Relaxed structures from a DFT study of Cl on O's site in amorphous Ga-Zn oxide (Ga:Zn = 1:2)

They can include metastable forms and reference structures, such as a clean host or a free molecule. Learned potentials proposed many of the starting structures, and made any amorphous part.

A periodic cell (ClGa24O83Zn48, charge +1), relaxed in r2SCAN:
156
Lattice="12.6194 0 0 0 12.6194 0 0 0 12.6194" pbc="T T T"
O 3.172 0.135 0.147
Cl 6.765 9.572 0.145
O 8.56 12.118 0.172
Ga 9.99 0.633 0.311
Zn 1.986 1.746 0.317
O 3.244 3.206 0.261
Zn 11.888 10.337 0.275
Zn 3.323 7.521 0.404
Ga 2.423 11.057 0.396
O 1.489 8.321 0.548
O 11.908 3.756 1.012
Zn 7.872 7.513 1.018
O 2.325 5.919 1.084
O 9.497 8.579 1.075
Zn 8.797 10.468 1.1
Zn 4.749 0.681 1.276
Ga 4.874 9.826 1.391
Ga 6.141 3.738 1.491
Ga 3.236 4.472 1.641
O 11.668 7.024 1.55
O 0.817 1.208 1.735
Ga 1.002 6.932 1.844
O 10.325 1.452 1.934
O 4.982 5.126 1.858
Ga 12.001 2.262 2.102
O 4.404 8.241 2.143
O 11.79 9.894 2.093
O 5.456 2.182 2.222
O 2.163 10.927 2.202
O 5.179 11.442 2.213
Zn 11.325 5.136 2.26
Ga 10.768 8.444 2.479
O 7.6 3.87 2.587
O 7.388 6.964 2.784
O 8.194 10.374 2.922
Zn 1.585 0.045 3.011
Zn 0.877 9.702 2.979
Zn 5.344 6.557 3.117
O 7.901 0.689 3.161
O 2.846 3.642 3.19
Zn 6.883 11.775 3.15
O 0.362 5.548 3.316
O 1.583 7.806 3.457
Ga 8.045 5.351 3.561
O 9.873 5.36 3.562
Ga 9.606 1.078 3.666
Zn 4.188 2.416 3.691
O 3.373 0.66 3.767
Zn 7.194 2.345 3.755
O 12.024 2.857 3.814
Zn 8.061 8.56 3.769
Zn 4.074 11.503 3.919
Zn 1.143 3.829 4.034
Zn 3.44 8.412 3.968
O 10.039 8.706 4.145
O 10.644 12.312 4.163
Zn 9.644 10.733 4.258
Zn 10.53 3.825 4.545
Ga 0.788 6.642 4.796
O 0.292 9.722 4.818
O 9.102 2.456 4.876
O 6.774 5.388 4.918
O 4.418 6.981 4.857
O 6.539 8.836 4.864
O 3.301 10.091 4.908
O 1.14 12.242 4.907
O 5.857 11.823 5.046
O 5.716 2.259 5.088
Zn 2.309 1.048 5.48
O 1.581 2.773 5.641
Ga 1.668 10.542 5.632
Zn 11.892 12.321 5.584
Zn 6.189 7.122 5.742
O 1.904 5.547 5.785
Zn 11.432 8.98 5.764
Ga 6.742 10.355 5.809
O 12.022 7.155 5.904
O 8.529 10.752 5.887
Ga 5.433 0.709 6.061
Zn 6.097 3.947 6.084
O 11.034 3.974 6.441
Zn 3.308 6.722 6.505
Zn 12.534 2.749 6.68
Zn 2.596 3.971 6.735
O 11.124 10.713 6.739
O 3.713 0.668 6.788
Zn 9.265 3.162 6.862
O 12.006 0.971 6.98
Zn 11.218 5.808 6.993
O 2.016 8.178 6.986
O 4.447 3.669 7.269
O 7.573 4.028 7.365
O 7.187 7.186 7.406
Ga 9.418 10.651 7.501
O 1.627 10.915 7.45
O 6.41 10.112 7.581
O 6.129 0.69 7.808
Ga 7.871 5.644 8.181
O 4.079 6.432 8.244
Ga 0.673 7.732 8.202
Zn 2.917 12.106 8.202
O 1.197 3.165 8.317
O 9.711 5.821 8.281
Zn 2.847 9.316 8.255
Zn 12.461 10.823 8.274
Zn 10.848 0.592 8.399
Zn 4.333 2.021 8.374
Zn 7.912 0.841 8.477
O 9.537 2.113 8.52
O 12.613 6.05 8.46
Ga 7.245 8.71 8.456
O 11.982 8.951 8.517
O 9.026 9.204 8.622
Zn 5.685 11.515 8.63
O 9.253 12.102 8.584
Zn 5.035 4.86 8.753
O 3.915 10.597 9.061
Ga 0.752 4.632 9.349
Zn 1.21 1.552 9.399
O 12.496 12.471 9.449
O 3.115 0.9 9.53
O 6.656 5.619 9.694
O 1.804 8.232 9.724
Zn 10.54 8.556 9.752
Ga 10.458 5.395 9.927
Zn 3.105 6.788 9.878
O 4.827 3.215 10.028
O 6.203 8.633 9.964
Ga 9.204 2.488 10.295
O 11.853 4.249 10.32
O 2.23 5.082 10.287
O 7.556 1.602 10.386
O 5.786 11.652 10.537
O 9.13 4.263 10.571
Zn 4.846 9.891 10.701
O 10.179 6.934 10.823
Ga 6.015 7.04 10.826
Zn 4.173 0.182 11.033
Ga 6.095 2.499 11.166
Zn 3.33 3.883 11.154
Zn 0.94 8.821 11.343
Ga 0.053 12.5 11.288
O 0.71 1.656 11.368
O 4.287 7.061 11.406
O 11.615 9.099 11.448
Zn 7.745 5.038 11.491
O 10.31 1.85 11.581
Zn 7.14 12.483 11.602
Zn 11.868 3.078 11.846
O 1.063 10.974 11.799
O 5.593 1.052 12.151
O 7.188 6.662 12.173
O 6.666 3.719 12.367
Zn 10.873 7.595 12.438
O 3.857 9.972 12.456
O 11.373 12.135 12.498

A periodic cell (ClGa24O83Zn48, charge +1), relaxed in HSE06:
156
Lattice="12.6194 0 0 0 12.6194 0 0 0 12.6194" pbc="T T T"
O 3.172 0.144 0.139
Cl 6.753 9.566 0.149
O 8.567 12.111 0.16
Ga 9.99 0.627 0.307
Zn 1.974 1.745 0.317
O 3.224 3.214 0.266
Zn 11.909 10.351 0.274
Zn 3.328 7.504 0.412
Ga 2.426 11.072 0.391
O 1.494 8.304 0.545
O 11.884 3.749 1.008
Zn 7.864 7.507 1.017
O 2.325 5.915 1.101
O 9.493 8.573 1.076
Zn 8.784 10.461 1.094
Zn 4.76 0.675 1.263
Ga 4.862 9.829 1.387
Ga 6.133 3.739 1.494
Ga 3.232 4.467 1.649
O 11.669 7.026 1.556
O 0.813 1.22 1.744
Ga 1.002 6.931 1.848
O 10.328 1.435 1.931
O 4.976 5.12 1.866
Ga 11.991 2.263 2.097
O 4.402 8.249 2.139
O 11.789 9.888 2.085
O 5.452 2.181 2.212
O 2.148 10.937 2.188
O 5.176 11.437 2.214
Zn 11.331 5.138 2.264
Ga 10.769 8.446 2.47
O 7.587 3.875 2.586
O 7.39 6.959 2.783
O 8.192 10.372 2.917
Zn 1.585 0.048 3.012
Zn 0.874 9.703 2.975
O 7.899 0.685 3.149
Zn 5.345 6.551 3.126
O 2.853 3.641 3.197
Zn 6.883 11.77 3.158
O 0.371 5.552 3.31
O 1.574 7.807 3.459
Ga 8.043 5.348 3.559
O 9.864 5.342 3.555
Ga 9.599 1.072 3.659
Zn 7.201 2.34 3.747
Zn 4.192 2.405 3.681
O 3.369 0.659 3.779
O 12.022 2.876 3.796
Zn 8.065 8.559 3.761
Zn 4.082 11.508 3.924
Zn 1.148 3.825 4.032
Zn 3.435 8.408 3.966
O 10.043 8.706 4.132
O 10.629 12.312 4.166
Zn 9.637 10.731 4.259
Zn 10.524 3.814 4.548
Ga 0.788 6.635 4.792
O 0.295 9.734 4.816
O 9.101 2.445 4.866
O 6.778 5.389 4.915
O 4.428 6.995 4.864
O 6.563 8.835 4.878
O 3.289 10.095 4.892
O 1.136 12.248 4.911
O 5.727 2.251 5.087
O 5.864 11.816 5.054
Zn 2.308 1.049 5.485
O 1.573 2.772 5.65
Ga 1.667 10.552 5.626
Zn 11.885 12.321 5.581
Zn 6.207 7.123 5.743
Zn 11.441 8.97 5.746
O 1.916 5.555 5.776
Ga 6.752 10.352 5.817
O 12.017 7.143 5.885
O 8.532 10.753 5.892
Ga 5.44 0.707 6.059
Zn 6.1 3.94 6.08
O 11.027 3.978 6.439
Zn 3.304 6.737 6.508
Zn 12.528 2.746 6.689
Zn 2.587 3.976 6.732
O 11.123 10.7 6.743
O 3.725 0.665 6.783
Zn 9.27 3.172 6.873
O 11.976 0.975 6.974
Zn 11.223 5.808 7.002
O 2.011 8.18 6.995
O 4.445 3.665 7.266
O 7.573 4.037 7.361
O 7.193 7.185 7.421
O 1.635 10.919 7.443
Ga 9.423 10.652 7.5
O 6.422 10.106 7.583
O 6.136 0.682 7.8
Ga 7.872 5.644 8.184
O 4.072 6.422 8.249
Ga 0.681 7.734 8.214
Zn 2.934 12.104 8.193
O 1.188 3.173 8.328
O 9.709 5.802 8.295
Zn 2.832 9.325 8.267
Zn 12.468 10.822 8.262
Zn 10.841 0.594 8.406
Zn 4.335 2.021 8.369
Zn 7.915 0.849 8.481
O 9.528 2.118 8.533
O 0.012 6.052 8.451
Ga 7.257 8.71 8.459
O 11.997 8.951 8.534
O 9.031 9.21 8.623
Zn 5.697 11.509 8.627
O 9.247 12.101 8.577
Zn 5.034 4.855 8.749
O 3.925 10.602 9.055
Zn 1.216 1.559 9.409
Ga 0.748 4.639 9.356
O 12.491 12.473 9.446
O 3.115 0.901 9.523
O 6.657 5.616 9.693
O 1.814 8.232 9.729
Zn 10.547 8.565 9.759
Ga 10.449 5.394 9.942
Zn 3.105 6.778 9.887
O 4.823 3.214 10.035
O 6.217 8.631 9.966
Ga 9.197 2.493 10.303
O 11.852 4.264 10.324
O 2.219 5.08 10.3
O 7.551 1.616 10.388
O 5.791 11.651 10.534
O 9.139 4.26 10.605
Zn 4.857 9.893 10.696
O 10.198 6.938 10.821
Ga 6.02 7.042 10.822
Zn 4.174 0.176 11.026
Ga 6.088 2.499 11.168
Zn 3.332 3.888 11.159
Zn 0.941 8.813 11.348
Ga 0.047 12.502 11.279
O 0.703 1.653 11.367
O 4.299 7.062 11.407
Zn 7.726 5.029 11.493
O 11.622 9.101 11.46
O 10.3 1.845 11.581
Zn 7.144 12.489 11.594
Zn 11.852 3.083 11.84
O 1.063 10.987 11.803
O 5.595 1.049 12.141
O 7.206 6.672 12.154
O 6.644 3.72 12.369
Zn 10.872 7.603 12.441
O 3.858 9.993 12.455
O 11.37 12.137 12.484

A periodic cell (ClGa24O83Zn48, charge -1), relaxed in r2SCAN:
156
Lattice="12.6194 0 0 0 12.6194 0 0 0 12.6194" pbc="T T T"
O 3.152 12.615 0.157
Zn 1.983 1.626 0.345
O 3.115 3.197 0.281
Zn 11.869 10.291 0.299
Ga 9.861 0.591 0.406
Zn 3.463 7.565 0.393
O 1.644 8.479 0.416
Ga 2.509 10.821 0.411
O 8.228 12.347 0.555
Zn 8.627 10.218 0.769
Zn 7.321 7.947 1.008
O 11.936 3.695 1.085
O 2.252 5.97 1.078
O 9.381 8.306 1.127
Ga 5.428 9.598 1.239
Zn 4.736 0.552 1.257
Ga 6.049 3.688 1.516
O 11.75 6.992 1.531
Ga 1.025 7.195 1.635
Ga 3.094 4.475 1.654
O 0.786 1.121 1.758
O 4.864 5.053 1.903
O 10.252 1.45 1.983
Ga 11.967 2.166 2.138
O 4.362 8.216 2.113
O 11.765 9.776 2.098
O 5.344 11.371 2.091
O 5.428 2.088 2.199
Zn 11.373 5.154 2.245
O 2.115 10.85 2.197
Zn 7.191 11.963 2.438
Ga 10.691 8.351 2.461
O 7.5 3.838 2.62
O 8.336 10.372 2.682
O 7.271 6.958 2.757
Zn 5.271 6.593 3.046
Zn 0.817 9.731 3.049
Zn 1.617 12.576 3.009
O 2.72 3.573 3.178
O 1.47 7.688 3.413
O 7.941 0.62 3.539
Ga 7.994 5.372 3.502
O 9.821 5.362 3.473
Zn 4.131 2.363 3.629
Zn 8.017 8.616 3.627
O 3.385 0.581 3.754
Ga 9.684 1.156 3.805
Zn 7.204 2.334 3.832
O 0.021 5.278 3.765
Zn 4.258 11.436 3.821
O 11.907 2.591 3.902
Zn 3.384 8.415 3.866
Zn 1.02 3.64 4.068
O 10.015 8.684 4.141
Zn 9.623 10.799 4.1
O 10.709 12.326 4.164
Zn 10.625 3.94 4.535
Ga 0.742 6.573 4.845
O 4.408 7.022 4.831
O 6.575 8.887 4.828
O 3.298 10.082 4.815
O 9.128 2.568 4.934
O 0.323 9.665 4.869
O 1.152 12.189 4.923
O 6.825 5.391 4.958
O 5.646 2.291 5.082
O 5.724 11.834 5.158
Zn 2.311 1 5.467
Zn 11.92 12.3 5.613
O 1.591 2.739 5.699
Zn 6.223 7.154 5.654
Zn 11.357 8.996 5.688
Ga 6.758 10.438 5.735
Ga 1.72 10.488 5.664
O 8.553 10.8 5.755
O 1.94 5.632 5.891
Ga 5.388 0.744 6.081
Zn 6.094 3.957 6.079
O 12.108 7.237 6.111
O 11.074 3.986 6.454
Zn 3.358 6.833 6.507
Zn 2.643 4.017 6.65
O 11.139 10.703 6.734
O 3.673 0.743 6.837
Zn 12.54 2.728 6.758
Zn 9.285 3.206 6.886
O 12.002 0.945 7.025
Zn 11.219 5.798 7.05
O 2.033 8.277 6.952
O 4.439 3.699 7.279
O 7.542 3.983 7.397
O 7.135 7.165 7.394
Ga 9.392 10.671 7.389
O 6.494 10.17 7.542
O 1.624 10.951 7.47
O 6.094 0.755 7.834
Ga 0.603 7.745 8.051
Ga 7.822 5.628 8.168
Zn 2.923 12.132 8.215
O 9.67 5.691 8.28
O 4.074 6.468 8.259
Zn 2.824 9.339 8.318
Zn 12.447 10.842 8.281
Zn 10.811 0.596 8.427
Zn 4.28 2.054 8.4
O 1.112 3.122 8.396
Ga 7.257 8.721 8.399
O 9.065 9.13 8.39
O 9.191 12.142 8.444
Zn 7.888 0.922 8.471
O 12.592 6.061 8.514
O 9.549 2.162 8.595
O 12.015 8.991 8.634
Zn 5.721 11.535 8.607
Zn 5.011 4.888 8.764
O 3.944 10.628 9.048
Ga 0.703 4.621 9.386
Zn 1.14 1.511 9.465
O 12.421 12.45 9.52
O 3.063 0.915 9.568
O 6.66 5.6 9.702
O 1.803 8.222 9.66
Zn 10.475 8.642 9.777
Zn 3.056 6.769 9.878
O 6.178 8.633 9.904
O 4.788 3.251 10.038
Ga 10.405 5.371 9.955
O 2.19 5.069 10.303
O 7.528 1.629 10.411
Ga 9.178 2.509 10.373
O 11.811 4.246 10.391
O 5.781 11.695 10.525
O 9.113 4.273 10.737
O 10.096 6.951 10.74
Zn 4.918 9.923 10.692
Ga 6.001 7.043 10.777
Zn 4.13 0.164 11.04
Cl 8.722 10.223 11.15
Ga 6.064 2.542 11.175
Zn 3.299 3.887 11.186
Zn 0.89 8.85 11.209
O 0.643 1.602 11.44
O 4.286 6.914 11.387
Ga 12.596 12.452 11.372
O 11.623 8.997 11.527
Zn 7.74 5.133 11.626
Zn 7.113 12.506 11.616
O 10.244 1.807 11.666
Zn 11.827 3.036 11.904
O 1.041 10.955 11.859
O 5.509 1.102 12.128
O 7.174 6.807 12.156
O 6.6 3.775 12.391
Zn 10.635 7.57 12.422
O 4.073 9.883 12.464
O 11.226 12.067 12.531

A periodic cell (ClGa24O83Zn48, charge -1), relaxed in HSE06:
156
Lattice="12.6194 0 0 0 12.6194 0 0 0 12.6194" pbc="T T T"
O 3.15 0.012 0.15
Zn 1.967 1.63 0.349
O 3.097 3.206 0.288
Zn 11.882 10.3 0.298
Ga 9.859 0.59 0.408
Zn 3.455 7.557 0.399
O 1.636 8.454 0.419
Ga 2.514 10.848 0.411
O 8.23 12.347 0.548
Zn 8.611 10.214 0.758
Zn 7.333 7.916 1.002
O 11.912 3.688 1.089
O 2.254 5.964 1.098
O 9.381 8.311 1.121
Zn 4.746 0.548 1.241
Ga 5.423 9.607 1.235
Ga 6.045 3.689 1.516
O 11.746 6.995 1.534
Ga 1.019 7.181 1.642
Ga 3.096 4.471 1.665
O 0.786 1.138 1.777
O 4.863 5.048 1.908
O 10.252 1.437 1.988
Ga 11.957 2.166 2.141
O 4.372 8.218 2.106
O 11.765 9.774 2.09
O 5.342 11.379 2.092
O 5.424 2.091 2.187
O 2.099 10.862 2.185
Zn 11.373 5.155 2.252
Ga 10.689 8.36 2.45
Zn 7.201 11.951 2.425
O 7.493 3.839 2.616
O 8.338 10.366 2.677
O 7.28 6.951 2.759
Zn 5.275 6.596 3.045
Zn 0.813 9.729 3.043
Zn 1.62 12.579 3.015
O 2.735 3.58 3.195
O 1.468 7.703 3.406
O 7.934 0.615 3.529
O 9.818 5.335 3.477
Ga 7.997 5.366 3.5
Zn 4.14 2.354 3.621
Zn 8.022 8.616 3.622
O 0.052 5.294 3.736
O 3.382 0.586 3.773
Ga 9.671 1.141 3.803
Zn 7.206 2.328 3.821
Zn 4.267 11.449 3.833
O 11.915 2.607 3.894
Zn 3.391 8.415 3.862
Zn 1.02 3.643 4.067
O 10.022 8.681 4.129
Zn 9.617 10.792 4.103
O 10.696 12.323 4.166
Zn 10.61 3.914 4.543
Ga 0.746 6.58 4.833
O 4.425 7.036 4.836
O 6.598 8.886 4.839
O 3.287 10.088 4.8
O 9.125 2.546 4.935
O 0.326 9.68 4.867
O 1.149 12.2 4.93
O 6.838 5.388 4.956
O 5.658 2.283 5.084
O 5.725 11.827 5.177
Zn 2.306 1.009 5.478
Zn 11.913 12.3 5.61
O 1.591 2.753 5.714
Zn 6.247 7.153 5.652
Zn 11.37 8.987 5.682
Ga 6.764 10.434 5.742
Ga 1.719 10.501 5.656
O 8.553 10.799 5.761
O 1.967 5.656 5.857
Ga 5.393 0.743 6.084
Zn 6.119 3.946 6.076
O 12.109 7.225 6.09
O 11.071 3.989 6.454
Zn 3.361 6.863 6.511
Zn 2.696 4.047 6.563
O 11.135 10.695 6.735
O 3.681 0.748 6.837
Zn 12.543 2.727 6.784
Zn 9.296 3.202 6.894
O 11.974 0.948 7.016
O 2.027 8.28 6.965
Zn 11.225 5.798 7.057
O 4.45 3.7 7.268
O 7.556 3.993 7.396
O 7.144 7.162 7.404
Ga 9.393 10.669 7.388
O 6.499 10.16 7.542
O 1.63 10.955 7.461
O 6.099 0.744 7.83
Ga 0.612 7.741 8.065
Ga 7.831 5.63 8.173
Zn 2.936 12.13 8.208
O 9.674 5.695 8.295
O 4.071 6.464 8.26
Zn 2.802 9.351 8.333
Zn 12.451 10.835 8.269
Zn 10.806 0.591 8.43
Zn 4.27 2.058 8.395
O 1.051 3.102 8.441
Ga 7.263 8.719 8.401
O 9.064 9.136 8.391
O 9.186 12.137 8.437
Zn 7.89 0.92 8.476
O 12.616 6.054 8.498
O 9.543 2.158 8.607
O 12.021 8.984 8.63
Zn 5.725 11.525 8.604
Zn 5.01 4.886 8.758
O 3.946 10.631 9.047
Ga 0.692 4.619 9.399
Zn 1.133 1.499 9.49
O 12.412 12.44 9.524
O 3.058 0.913 9.565
O 6.657 5.601 9.696
O 1.801 8.219 9.668
Zn 10.479 8.642 9.774
Zn 3.051 6.76 9.878
O 6.189 8.629 9.905
O 4.784 3.248 10.041
Ga 10.391 5.377 9.973
O 2.187 5.059 10.301
O 7.524 1.636 10.411
Ga 9.171 2.509 10.377
O 11.809 4.287 10.424
O 5.781 11.691 10.521
O 9.107 4.27 10.74
O 10.099 6.958 10.746
Zn 4.928 9.921 10.693
Ga 5.998 7.042 10.77
Zn 4.131 0.157 11.031
Cl 8.723 10.242 11.14
Ga 6.057 2.537 11.172
Zn 3.298 3.888 11.192
Zn 0.894 8.845 11.225
O 4.287 6.934 11.381
Ga 12.585 12.446 11.37
O 0.624 1.591 11.453
O 11.627 9.005 11.527
Zn 7.717 5.115 11.621
Zn 7.119 12.506 11.603
O 10.227 1.81 11.672
Zn 11.809 3.041 11.906
O 1.042 10.963 11.867
O 5.512 1.095 12.115
O 7.165 6.794 12.144
O 6.583 3.764 12.391
Zn 10.647 7.582 12.422
O 4.068 9.904 12.467
O 11.218 12.069 12.527
